compound, symmetry, system, lab value, functional, electron work function [eV]
ordered Mg₀.₂₅Zn₀.₇₅O(010) slab, "Amm2, orthorhombic", d_slab = 4.0 Å, -, PBE+D3, 5.61
NbS₂, "P6₃mc, hexagonal", "2D sheet, 3L", -, LDA, 5.57
β-tin Si(110) slab, -, d_slab = 6.8 Å, "Si (Fd-3m): work function 4.7 eV (single crystal, (110) face, clean reconstructed surface)", LDA, 5.06
rock-salt SeY(001) slab, "Fm-3m, cubic", d_slab = 11.4 Å, -, PBEsol, 2.90